Q: What does optB88-vdW//rev-vdW-DF2 give for the reaction Ni(EtCp)2(g) + 1/2 Si2Cl6(g) + 1/2 H2(g) → NiSi(s) + 2 cyclo[C(CHCH3)CHCHCHCH](g) + 3 HCl(g) (remark: this method missed its lab check, putting depositions too far uphill)?
A: The reaction energy from total electronic energies is 2.80 eV, the free energy change of the reaction at 200 °C, 1 bar of each gas is 0.38 eV, the free energy change of the reaction at 300 °C, 1 bar of each gas is -0.06 eV and the free energy change of the reaction at 400 °C, 1 bar of each gas is -0.50 eV.